| Compound | Symmetry | System | Functional | Remark | Result |
|---|---|---|---|---|---|
| BeCdGe2As4 | No. 82 | - | r²SCAN | - | bulk elastic modulus 69 GPa |
| NaLuPo2(11-20) | No. 166 | 6.6 Å film | r²SCAN | - | calculated band gap Eg 1.0 eV |
| Hf3Rh2PdGaAl2 | No. 8 | Co_Rh, 1 in 6 | r²SCAN+rVV10 | - | average DOS within approximately ±0.4 eV of the Fermi level 0.433 states/eV per atom |
| Cd3Hg3SeTe5 | P3m1 | Zn substituting for Hg (next to 1 Se and 3 Te), 16.7% Zn | HSE06 | - | calculated largest energy gap near the Fermi level 0.365 eV; calculated ε(lowest unoccupied) − ε(highest occupied) 0.365 eV |
| Li2SO4 | Cmcm | N substituting for O (2-fold site), 1 in 24 | HSE06 | - | lattice constant a 5.603 Å; lattice constant b 8.125 Å; cell length c 6.117 Å; mean distance between the dopant and the closest atom 1.569 Å; ΔV_atom/V_atom 1.089 % |
| Pt2Pd9Cu | No. 123 | - | PET-MAD-S 1.6 (machine-learned potential) | - | enthalpy of formation -0.1 eV atom⁻¹ |
| CsNaPH | No. 156 | - | optB86b-vdW | doubtful: it includes the strain energy of another functional's geometry | enthalpy of formation -0.4 eV atom⁻¹ |
| ordered Ge0.375Si0.625 | No. 115 | H_i (q = 0), 32-atom cell | r²SCAN | doubtful: the moment doesn't fit the electron count, so bands are partly filled on this k-mesh | total spin moment per cell 0.548 Bohr magnetons; maximum spin magnetic moment on a single atom 0.094 Bohr magnetons |
| NbVO4 | No. 63 | - | optB88-vdW | doubtful: it includes the strain energy of another functional's geometry | enthalpy of formation -2.7 eV atom⁻¹ |
| ordered LaRh2Ge1.5Si0.5 | No. 115 | V_Ge (q = 0) (4-fold site), 40-atom cell, from the pure elements | r²SCAN | - | energy of formation 1.7 eV |
| Mg2CdSe3 | Cc | - | HSE06 | - | enthalpy of formation -1.2 eV atom⁻¹ |
| Sr2P | R-3m | (11-20) surface, 6.7 Å film | PBEsol | - | WF 2.5 eV |
| TlIO3 | No. 160 | I_Tl (q = 0), 45-atom cell, from the pure elements | HSE06 | doubtful: it includes the strain energy of another functional's geometry | energy of formation 3.8 eV |
| Cu2ZnSiSe4 | Pmn21 | Te substituting for Cu, 1 in 8 | r²SCAN | - | lattice constant a 7.743 Å; lattice constant b 6.803 Å; cell length c 6.614 Å; ΔV_atom/V_atom 3.016 % |
| Ti2PtNiSi2 | No. 160 | Ta_Ti (10-fold site), 1 in 8 | SG4 | doubtful: it includes the strain energy of another functional's geometry | ΔE_sub 1.2 eV |
| ordered In0.25Ga0.25Al0.5N | No. 112 | Mg_In, 1 in 4 | SOGGA | - | ΔE_sub 0.2 eV |
| RhPO5 | No. 15 | V_O (q = 0) (site 2 of 3), 28-atom cell, from the pure elements | r²SCAN | - | energy of formation 1.7 eV |
| Ca4YSe5 | No. 87 | - | PBEsol | - | average DOS within approximately ±0.2 eV of the Fermi level 0.232 states/eV per atom; polycrystalline shear modulus in the Voigt-Reuss-Hill approximation 38.18 GPa; Young's modulus E in the Hill approximation 94.09 GPa; elastic stiffness constant C11 126.9 GPa; elastic stiffness constant C12 29.77 GPa; elastic stiffness constant C13 17.84 GPa |
| BaAuIn2Si | I4mm | (100) surface, 4.6 Å film | HSE06 | - | calculated band gap Eg 0.0 eV |
| La6Sn2NO | No. 225 | P_N, 1 in 4 | PBEsol | - | average DOS within approximately ±0.4 eV of the Fermi level 0.778 states/eV per atom |
| Ga6Te2Se3S | No. 8 | - | PET-OMAD-S+D3(BJ) (machine-learned potential) | - | bulk elastic modulus 34 GPa |
| Ba2PdSn3 | No. 69 | V_Ba (q = 0) (next to 4 Pd and 8 Sn), 24-atom cell, from the pure elements | vdW-DF2 | doubtful: it includes the strain energy of another functional's geometry | energy of formation 2.7 eV |
| Hf4PtSe6Te4 | P3m1 | neutral Hf vacancy (site 4 of 4), 45-atom cell | r²SCAN+SOC | - | average DOS within approximately ±0.4 eV of the Fermi level 0.162 states/eV per atom |
| Na3Sr2CaSb2Bi | Amm2 | - | PBEsol | - | lattice constant a 4.800 Å; lattice constant b 13.94 Å; cell length c 8.198 Å; mass per unit volume 4.459 g/cm³; mean nearest-neighbour distance 3.205 Å; separation of the closest pair of atoms 3.094 Å |